Calculated properties

- ordered In₀.₁₂₅Al₀.₈₇₅N [No. 8], Pd_In defect, ordered phase of the alloy: r²SCAN with HSE06 band edges (remark: such peaks were too low in GaN) emission maximum assuming radiative hole capture by a center of charge -1 2.26 eV
- amorphous indium-gallium oxide (1:5 In:Ga), O atom (bonded to 1 In and 2 Ga; 3.82 Å from the defect) at interstitial H (charge -1; as a hydroxyl; nearest metals Ga at 2.5 Å, Ga at 2.5 Å, Ga at 2.6 Å, Ga at 2.6 Å and Ga at 2.9 Å): DFT-r2SCAN (remark: not checked against measurements; a learned potential made the glass; metals trap two of the electrons, and in HSE06 such forms are almost never as stable as charge +1; includes a lasting rearrangement of the glass; without the cell's charged background, about 0.2 eV higher per unit of positive charge; with the core hole its sign may differ) initial-state chemical shift of the O 1s binding energy from its mean in the defect-free film 0.20 eV, initial-state O 1s core-level shift (CLS) from the same atom's binding energy in the pristine structure -0.01 eV
- RhSi [Pnma], Pt on Rh's site: RPBE on r²SCAN geometries (remark: not checked against measurements) solution energy of Pt relative to bulk Pt and bulk Rh 0.17 eV
- ordered Hf₀.₅Zr₀.₅O₂ [No. 7], Ta_Hf-Sc_Hf associate, polar orthorhombic phase, Hf and Zr in alternate (001) planes, charge -1, spin 1/2, about C1 symmetry, nucleus: Sc with 7 O at 2.07 to 2.39 Å, part of the defect, 3.52 Å from the atom with the most spin: r²SCAN on HSE06 geometries site spin magnetisation (Voronoi-cell integration) 0.002 electrons
- the gas-phase ion-pair formation e⁻ + SbCl2(OiPr) → SbCl(OiPr)⁺ + Cl⁻ + e⁻: CCSD(T)//ωB97X-D3(BJ) (remark: not checked against measurements) thermochemical onset at 0 K 7.44 eV
- magnesium and germanium co-doped AlN, rocksalt phase, at 8.33% and 8.33% of the cation sites, respectively, zero stress, one Al₄₀Mg₄Ge₄N₄₈ special quasirandom structure (SQS): DFT-PBEsol (remark: not checked against measurements) cell length a 4.077 Å
- the aqueous conversion of [FeCl2(OH)(H2O)2]⁻ (trigonal bipyramidal, quintet) to [FeCl2(OH)]⁻ (trigonal planar, quintet), balanced by liquid water: ωB97M-V/SMD//B3LYP-D4 with no outer waters (remark: not checked against measurements) standard Gibbs free energy change at 25 °C 6.1 kJ mol⁻¹
- reaction Ru(C6H6)(tmm)* → Ru(tmm)* + C6H6* on Ru(0001) precovered with 10.1 H per nm², 1.59 nm² cell, tmm: trimethylenemethane: harmonic transition-state theory on optB88-vdW//rev-vdW-DF2 (remark: the same calculation in rev-vdW-DF2 missed its lab check on clean surfaces' barriers; the search may have missed a lower arrangement of the layer; any barrier to entering the layer is left out; DFT didn't follow the whole path; may be too fast, as any rise to the separated fragments isn't counted) log10(reaction probability per collision from the gas) at 300 °C, site blocking by the layer ignored -0.7
- aqueous cleavage of the Si-H bond of Si-H at a corner of a ten-atom cage cut from silicon and capped with H, as on a (111) face (a cluster model of silicon) by water (helped by NH3), extra explicit waters: 3, etchant: 1 M, mechanism: associative: ωB97M-V/C-PCM//B3LYP-D4 (remark: this method missed its lab check) Gibbs free energy of activation ΔG‡ at 25 °C for the greatest climb from the reactants or any previously reached minimum 129.1 kJ mol⁻¹, decadic logarithm of the Eyring–Polanyi rate per bond in s⁻¹ at 25 °C with etchant at 1 mol dm⁻³ -9.8
- m-hafnium(IV) oxide, Sr_Hf-Sn_Hf associate, charge -1, spin 1/2, about C1 symmetry, nucleus: Hf with 7 O at 2.03 to 2.29 Å, 2.14 Å from the atom with the most spin: DFT-HSE06 (remark: this charge is never the stable one; the isotropic part lacks core polarization) ¹⁷⁷Hf A-tensor eigenvalue of smallest magnitude -3.03 MHz, principal component of A(¹⁷⁷Hf) with the second-largest magnitude -6.97 MHz, principal component of A(¹⁷⁷Hf) with the largest absolute value -7.37 MHz
- P4mm PbTiO₃(001) ferroelectric capacitor with SrO-terminated SrRuO₃(001) top and bottom electrodes in short circuit, TiO₂-terminated, 17 cation planes, SrRuO₃ cubic perovskite electrodes strained to the film, abrupt single domain, full Nb substitution in the top terminal plane, P toward the bottom interface: r²SCAN+rVV10 (remark: not checked against measurements; sensitive to the k-mesh; carriers spilled into the film in r2SCAN+rVV10, so barriers and fields reflect a pinned band edge, not the interface; electrons in the film probably pin an interface's barrier; sensitive to spin in the reference capacitor; a band edge is near the Fermi level in r2SCAN+rVV10, so carriers may spill into the film in the reference capacitor) top-interface n-type SBH change from its stoichiometric value -1.23 eV
- aluminium nitride (AlN), Vac_Al-B_Al associate, charge -1, spin 1, about C1 symmetry, nucleus: Al with 4 N at 1.87 to 1.95 Å, 1.95 Å from the atom with the most spin: DFT-HSE06 (remark: the sign means little, as η is near 1) ²⁷Al quadrupolar coupling constant 5.93 MHz, η_EFG 0.93
- 4-atom Nb cluster on CH₃-terminated Si(111), with one CH₃ per top-layer Si atom, most stable structure located, not reacted with the substrate: r²SCAN+rVV10 (remark: this method missed its lab check; rests on an intact structure that is metastable against reacting with the surface) energy per atom relative to the bulk metal 3.51 eV, cluster binding energy per atom with respect to atoms in vacuum (> 0 if bound) 3.25 eV, E_2 + E_2 − E_N (adsorbed clusters, N the total number of atoms) 4.61 eV
- surface-hydroxylated bixbyite-structured Y₂O₃(111) bearing 3.1 bridge-bonded OH per nm², C atom (in C2H5O; bonded to 2 H, O and C) of reacted EtOH (split into C2H5O (on Y) and H (on O)), 0.52 nm⁻² coverage: r²SCAN ΔSCF on r²SCAN+rVV10 geometries (remark: not checked against measurements; other products may be lower) C 1s core-electron binding-energy shift referenced to the C with 2 H, O and C neighbours in gas-phase EtOH -2.13 eV, initial-state part of the C 1s shift (relative to C bonded to 2 H, O and C in gaseous EtOH) -0.76 eV, final-state (screening) part of the C 1s shift (relative to C bonded to 2 H, O and C in gaseous EtOH) -1.37 eV
- near-interface Si dangling bond with three Si back-bonds at HfO₂/Si(001), 0.7 Å into the Si from interface 2, the lower (001) face of Si against HfO2, total charge 0, reaction: Si-H + HF → Si-F + H2: r²SCAN+rVV10 (remark: one path at one site in one model; not checked against measurements) IS energy vs. isolated neutral passivated site + HF(g) -0.77 eV, transition state (TS) energy with the non-interacting neutral passivated defect and HF gas molecule as the reference 0.79 eV, final-state energy E_FS measured from the neutral passivated site and gas-phase HF at infinite separation -1.52 eV, ΔE of reaction, isolated reactants to isolated products -1.43 eV
- intermediate of the proton-transfer (protolysis) reaction IrClF₅ + HCl → IrCl₂F₄ + HF in the gas phase, quartet state, no reacting bonds besides the old Ir-F and the new H-F: ωB97X-D3(BJ) H-F internuclear distance for the bond formed in going from reactants to products 0.98 Å, Mayer bond order of the H–F bond formed in the reaction 0.77
- vacuum-separated Hf₀.₅Zr₀.₅O₂ (-111) slab containing 6 cation layers and constructed from the monoclinic structure (space group P21/c), Hf and Zr in alternate planes, with 2 H2O taken up on each face, doped with 1 Sr for Hf and 1 O vacancy per 44 Å² cell, dopants in the outermost cation layer at the face with the higher vacuum level before doping: PBEsol on r²SCAN+rVV10 geometries (remark: not checked against measurements; sensitive to the arrangement of H) change in vacuum level difference upon doping (initially higher-E_vac face minus initially lower-E_vac face) -0.75 eV
- reaction Rh(hfac)(CO)2* → Rh(CO)2* + hfac* on Rh(111) precovered with 7.6 O per nm², 1.57 nm² cell, hfac: hexafluoroacetylacetonate: r²SCAN+rVV10//rev-vdW-DF2 (remark: the same calculation in rev-vdW-DF2 missed its lab check on clean surfaces' barriers; the layer rearranges into a higher form than its reference, and a lower one may exist; the layer has a lower arrangement that the search missed; the barrier may be too high, as the path starts above the reactants' lowest state; the search may have missed a lower arrangement of the layer; the slab's lower magnetic state isn't used) forward activation barrier from the adsorbed reactant 2.52 eV
- amorphous 1:1:4 indium-gallium-zinc oxide, O atom (bonded to 1 In, 2 Ga and 1 Zn; 2.53 Å from the defect) at interstitial H (charge -1; as H on metal; nearest metals Zn at 1.8 Å, Ga at 1.8 Å, Zn at 2.2 Å, Zn at 2.5 Å and Zn at 2.7 Å): HSE06 on r²SCAN geometries (remark: such values missed their lab check; a learned potential made the glass; usually not the lowest form at this charge) oxygen-17 quadrupolar coupling C_Q -3.11 MHz
- InGaZnO₄ (amorphous, surface OH: 6.9 nm⁻²), band of the Al-O stretch of O bonded to Al, Ga and In (mixed with the In-O stretch of O bonded to Al, Ga and In; the lower in wavenumber of 2 such; one mode per cell) at the reacting site after the step O-H* + O-AlMe2* → (O)2AlMe* + CH4 (earlier: AlMe3 monomer binds at O-H and loses Me as CH4), in-plane cell area of 1.2 nm²: DFT-PBEsol (remark: such values missed their lab check in r2SCAN+rVV10; one small patch, and a learned potential made the glass; another conformer than in r2SCAN+rVV10; the product may have lower forms) band position (harmonic approximation) 550 cm-1
- polar orthorhombic (Pca21) ZrO2, (011) film at -1% biaxial strain, lowest unconstrained path found for polarization reversal in 32 formula units: DFT-r2SCAN (remark: not checked against measurements) activation barrier for ferroelectric switching 32.5 meV per formula unit
- bare Cu(100) surface, Si atom (in Cl5Si2; bonded to 3 Cl and Si) of reacted Si2Cl6 (split into Cl5Si2 (on Cu) and Cl (on Cu)), 0.99 nm⁻² coverage: PBEsol ΔSCF on r²SCAN+rVV10 geometries (remark: not checked against measurements; other products may be lower) work-function-corrected Si 2p3/2 BE shift (adsorbate-free surface Φ added) relative to Si bonded to 3 Cl and Si in gas-phase Si₂Cl₆ -2.29 eV
- reaction Ni(EtCp)2* → Ni(EtCp)* + (EtCp)* on Al/Ni-terminated NiAl(110) precovered with 4.9 C2H5 per nm², in-plane cell area 1.64 nm²: rev-vdW-DF2 (remark: this method missed its lab check on clean surfaces' barriers; only an estimate, as no saddle converged; the clean surface's value is doubtful) change in apparent activation energy relative to the clean surface, both measured from the gas phase 1.20 eV
- reaction Sc(Me-amd)2* + H* → Sc(Me-amd)* + HMe-amd* on Sc/Si-terminated ScSi(010) (axes c < a < b), HMe-amd: N,N'-dimethylacetamidine, Me-amd: N,N'-dimethylacetamidinate: rev-vdW-DF2 (remark: this method puts whole depositions too far uphill) energy of reaction with all species adsorbed separately 2.55 eV